DFT results

Cu2TiO6Se [No. 2] by r2SCAN+rVV10 → density 4.95 g/cm³, energy above competing phases 47 meV/atom, cohesive energy 4.84 eV/atom
WSiO4 [No. 12] by DFT (r2SCAN) → magnetic moment 0.00 μB/atom
Cu15K13Te14 [No. 1] by HSE06+D3 → calculated band gap 1.82 eV
NbTiMg2O5N [No. 1] by DFT (r2SCAN) → formation energy -2.77 eV/atom
AgNbLa2 [No. 129] by DFT (r2SCAN) → density 6.99 g/cm³, energy above competing phases 61 meV/atom, cohesive energy 4.37 eV/atom, states at Fermi level 0.97 per eV per atom
NiY2F8 [No. 12] by r2SCAN+U → volume 13.0 Å³/atom
ZnBe3Mn12Nb8 [No. 10], (001) facet, treated as non-magnetic by DFT (PBEsol) → surface energy 2.99 J/m2
CdRbAs [No. 62] by r2SCAN+rVV10 → formation energy -0.50 eV/atom
V2PtTe3 [No. 59] by r2SCAN+rVV10 → formation energy -0.38 eV/atom
InSiPS2 [No. 3] by r2SCAN+rVV10 → density 3.46 g/cm³, energy above competing phases 98 meV/atom, cohesive energy 3.93 eV/atom
OsTm4Te3 [No. 139] by r2SCAN+rVV10 → formation energy -1.04 eV/atom
K8Sr2Re3O24As3 [No. 143] by hybrid DFT (HSE06) → calculated least direct gap 3.33 eV, density 3.53 g/cm³, energy above competing phases 66 meV/atom
CuPdMo2 [No. 4], treated as non-magnetic by DFT (r2SCAN) → volume 14.5 Å³/atom
CoCuBi2O6 [No. 2] by r2SCAN+U+rVV10 → formation energy -1.13 eV/atom
Tm2S3 [P-62m] by DFT (r2SCAN) → shear modulus 31 GPa, Young's modulus 64 GPa
RuCoLaCaO6 [No. 4] by r2SCAN+U → bulk modulus 159 GPa
PtCo2Sc [No. 139] by DFT (r2SCAN) → largest atomic moment 1.82 μB, magnetisation 0.69 T, size of the spin polarisation at Fermi level 53 %, lead of parallel spins over the best other order 32 meV per magnetic atom
SnZrGe2 [No. 194] by DFT (r2SCAN) → magnetic moment 0.00 μB/atom
SrNaSb [No. 216] by DFT (r2SCAN) → magnetic moment 0.00 μB/atom
AlCuLa2O6 [No. 155], (01-18) facet by r2SCAN+U → ionization potential 6.22 eV
ZrAlScSe5 [No. 12] by r2SCAN+rVV10 → density 4.54 g/cm³, energy above competing phases 31 meV/atom, cohesive energy 4.92 eV/atom
MoCu3O3 [No. 38] by DFT (r2SCAN) → magnetic moment 0.00 μB/atom
GaPd7Mn13 [No. 107] by DFT (r2SCAN) → largest atomic moment 4.10 μB, magnetisation 0.00 T, size of the spin polarisation at Fermi level 0.00 %, lead of parallel spins over the best other order -134 meV per magnetic atom
RuErSr2O6 double perovskite by DFT (r2SCAN) → formation energy -2.77 eV/atom
PdNi4CoB2 [No. 31], double counting: fixed, bands: r2scan, kelvin: 600 by r2SCAN+DMFT at 600 K with a fixed double counting → magnetic ions' share of the states at the poorer edge of the gap by DMFT, taken as 0 if there is no gap or a wide band sets it 0.00 %
Hf2TaMoMn5 [R-3m] by DFT (r2SCAN) → bulk modulus 119 GPa
η-Ta2N3 [No. 62] by DFT (r2SCAN) → formation energy -1.24 eV/atom
AgC2Sb [No. 11] by r2SCAN+rVV10 → magnetic moment 0.00 μB/atom
Hf(CO3)2 (hafnium carbonate) [No. 14] by r2SCAN+rVV10 → density 4.60 g/cm³, energy above competing phases 16 meV/atom, cohesive energy 6.55 eV/atom
Bi2CuInO6 [Pbca] by HSE06+D3 → formation energy -1.08 eV/atom
Mn3Y2Se3Br6 [No. 161] by DFT (r2SCAN) → density 3.85 g/cm³, energy above competing phases 139 meV/atom, cohesive energy 3.89 eV/atom
ordered NiTe0.5S0.5 [No. 129] by r2SCAN+rVV10 → volume 18.3 Å³/atom